First-principles data

Sc$_{2}$RuSn, (110)-oriented film, ca. 9 Å thick, in the ordered crystal's own setting, outermost Ru sites occupied by Fe by HSE06 -> net magnetization 0.32 μB per atom
BiAs$_{3}$ (0001) in #166, 11.0 Å thick by r2SCAN -> surface energy γ 0.13 J m⁻²